yttrium–titanium co-doped tetragonal ZrO₂ (P42/nmc), on 12.5% and 6.25% of cation sites respectively, with 3.12% of O sites vacant as compensation (σ = 0, single SQS configuration, Zr₂₆Y₄Ti₂O₆₂) was studied in LDA (remark: not checked against measurements), where its smallest pseudocubic lattice constant equals 5.044 Å, its pseudocubic lattice parameter b_pc, with a_pc ≤ b_pc ≤ c_pc equals 5.071 Å and its longest pseudocubic axis equals 5.075 Å.